Calculated properties

We ran PBE0-D3(BJ)//ωB97X-D3(BJ) on the gas-phase dissociation Mg(EtCp)(NH2) → Mg(EtCp) + NH2 (remark: not checked against measurements) and found that its energy required to break the bond at T = 0 K is 3.40 eV.
When the gas-phase dissociation Nb(tBu)F4 → Nb(tBu)F3 + F is calculated with B2GP-PLYP-D3(BJ)//ωB97X-D3(BJ) (remark: not checked against measurements), the energy required to break the bond at T = 0 K is 5.35 eV.
We ran PBE0-D3(BJ)//ωB97X-D3(BJ) on the gas-phase dissociation MnEt(CO)4 → MnEt(CO)3 + CO (remark: not checked against measurements) and found that its energy required to break the bond at T = 0 K is 1.52 eV.
When the gas-phase dissociation BMe2Ph → BMePh + CH3 is calculated with ωB97M-V//ωB97X-D3(BJ) (remark: not checked against measurements), the energy required to break the bond at T = 0 K is 4.51 eV.
When the dissociation of MgH(NiPr<sub>2</sub>) into Mg(NiPr<sub>2</sub>) and H in the gas phase is calculated with ωB97M-V//ωB97X-D3(BJ) (remark: not checked against measurements), the energy required to break the bond at T = 0 K is 3.15 eV.
We ran B2GP-PLYP-D3(BJ)//ωB97X-D3(BJ) on the gas-phase dissociation V(NtBu)I3 → VI3 + NtBu (remark: not checked against measurements; the double hybrid and the other functionals disagree; an electronic state is unsure) and found that its energy required to break the bond at T = 0 K is 5.81 eV.
When the dissociation of CoBr(CO)<sub>3</sub> into Co(CO)<sub>3</sub> and Br in the gas phase is calculated with CCSD(T)//ωB97X-D3(BJ) (remark: not checked against measurements; some of this molecule's thresholds have a large triples correction; a ground state's spin is unsure; spin-contaminated), the energy required to break the bond at T = 0 K is 2.97 eV.
When the gas-phase dissociation P(NH2)(OtBu)2 → P(OtBu)2 + NH2 is calculated with r2SCAN-D4//ωB97X-D3(BJ) (remark: not checked against measurements), the energy required to break the bond at T = 0 K is 3.34 eV.
We ran r2SCAN-D4//ωB97X-D3(BJ) on the gas-phase dissociation AsMe2(SiMe3) → AsMe2 + SiMe3 (remark: not checked against measurements) and found that its energy required to break the bond at T = 0 K is 2.65 eV.
When the gas-phase dissociation Ru(NH2)(hfac)(CO)2 → Ru(NH2)(hfac)(CO) + CO (hfac: hexafluoroacetylacetonato) is calculated with B2GP-PLYP-D3(BJ)//ωB97X-D3(BJ) (remark: not checked against measurements; a ground state's spin is unsure), the energy required to break the bond at T = 0 K is 1.76 eV.
We ran r2SCAN-D4//ωB97X-D3(BJ) on the gas-phase dissociation Cu(nacnac)(NCMe) → Cu(NCMe) + nacnac (NCMe: acetonitrile, nacnac: N,N'-dimethyl-2,4-pentanediiminato) (remark: not checked against measurements) and found that its energy required to break the bond at T = 0 K is 4.32 eV.
When the gas-phase dissociation MgCl(NiPr2) → Mg(NiPr2) + Cl is calculated with r2SCAN-D4//ωB97X-D3(BJ) (remark: not checked against measurements), the energy required to break the bond at T = 0 K is 4.87 eV.